Computed values

Calculations on a Sn–O defect pair (Sn$_\text{Ga}$–O$_\text{As}$) in ZB gallium arsenide (charge +1, spin 1/2, about C3v symmetry, nucleus: As with 4 Ga at 2.44 to 2.46 Å, 4.81 Å from the atom with the most spin, mean of 3 alike) with DD-PBE0 on HSE06 geometries (remark: this charge is never the stable one; rough, as it's sensitive to the k-mesh) yield a quadrupole coupling eQVzz/h of ⁷⁵As of -6.65 MHz.